Computed values

[LDA] anhydrite (CaSO4) (Cmcm), +1.6% uniaxial strain along [100] (remark: doubtful): hole effective mass (harmonic mean over directions) = 3.978 m0
[PBE] In2O6ScY (P-3m1) (remark: doubtful): hole effective mass (harmonic mean over directions) = 1.811 m0
[PBE] GeS2Sn (R3m): hole effective mass (harmonic mean over directions) = 0.164 m0, G_H = 20.87 GPa, Hill-averaged Young's modulus = 52.55 GPa, c11 = 89.74 GPa, c12 = 24.50 GPa
[LDA] O4SiSn (I4_1md): hole effective mass (harmonic mean over directions) = 1.431 m0
[PBE] CdMgO4Zn2 (Amm2): hole effective mass (harmonic mean over directions) = 0.523 m0, G_H = 29.17 GPa, Hill-averaged Young's modulus = 80.04 GPa, Poisson's ratio ν_H in the Hill approximation = 0.372, v_L (polycrystal) = 5.399 km/s
[r²SCAN] GeO8Si3 (C2/m): hole effective mass (harmonic mean over directions) = 1.268 m0
[r2SCAN+rVV10] CuS4TlY2 (Cmcm): hole effective mass (harmonic mean over directions) = 0.748 m0
[PBE] PbCaSn2O6 (I-42m) (remark: doubtful): hole effective mass (harmonic mean over directions) = 1.376 m0
[LDA] HgPbSeTe (P6_3mc): hole effective mass (harmonic mean over directions) = 0.499 m0
[AM05] θ-Al2O3 (C2/m): hole effective mass (harmonic mean over directions) = 4.035 m0
[PBEsol+D3(BJ)] GaAl2N3 (Immm): hole effective mass (harmonic mean over directions) = 0.726 m0
[PBEsol] CaCd2Mg2O6Zn (Cm) (remark: doubtful): hole effective mass (harmonic mean over directions) = 2.457 m0
[PBE+D3(BJ)] In3TeSeS (Cm), -1% biaxial strain in the (100) plane: hole effective mass (harmonic mean over directions) = 0.214 m0, ΔE vs. the undeformed cell = 0.956 meV per atom, average in-plane stress (σ_xx + σ_yy)/2 (tensile > 0) = -0.512 GPa
[mBJ] Ni4TiSiO8 (F-43m): hole effective mass (harmonic mean over directions) = 1.820 m0, highest spin magnetic moment among all atomic sites = 1.762 Bohr magnetons
[WC] wurtzite GaP: hole effective mass (harmonic mean over directions) = 0.255 m0; vs observed: GaP (zincblende, F-43m): hole mass = 0.5 m_e (300 K)
[GLLB-SC] CuPt-ordered Ga2PAs (R3m), +2.25% biaxial strain in the (0001) plane: hole effective mass (harmonic mean over directions) = 0.157 m0
[PBE] AlGa2P3 (P3m1): hole effective mass (harmonic mean over directions) = 0.254 m0
[PBEsol] HgCd2Zn2S5 (R3m), +3% biaxial strain in the (0001) plane, other dimensions held: hole effective mass (harmonic mean over directions) = 0.232 m0, ΔE vs. the undeformed cell = 16.91 meV per atom, average in-plane stress (σ_xx + σ_yy)/2 (tensile > 0) = 3.713 GPa
[optB86b-vdW] Nb2O10PTa (Pm): hole effective mass (harmonic mean over directions) = 1.938 m0
[PBEsol] Br6Na3Y (Fm-3m) (remark: doubtful): hole effective mass (harmonic mean over directions) = 1.336 m0
[PBE+D3(BJ)] MoS8W3 (Imm2), uniaxial [100] strain of -1%: hole effective mass (harmonic mean over directions) = 0.680 m0, ΔE vs. the undeformed cell = 1.392 meV per atom, σ_uniaxial (tensile > 0) = -2.455 GPa
[r²SCAN] BaO6SnZr2 (I-42m) (remark: doubtful): hole effective mass (harmonic mean over directions) = 1.177 m0
[PBE+D3(BJ)] SnSb2O6 (R3), +1.5% uniaxial strain along [11-20] (remark: doubtful): hole effective mass (harmonic mean over directions) = 2.389 m0
[optB88-vdW] GeSn2S3Se3 (Cm) (remark: doubtful): hole effective mass (harmonic mean over directions) = 0.725 m0